We ran PBEsol on rescaled r²SCAN geometries on the point defect C_i in orthorhombic ZrSi2 [No. 63] (most stable configuration, C chemical potential from CH4 (reactant) and H2 (product)) (remark: not checked against measurements) and found that its solution energy without ZPE correction is 4.09 eV and its impurity solution energy after r2SCAN zero-point correction is 3.56 eV.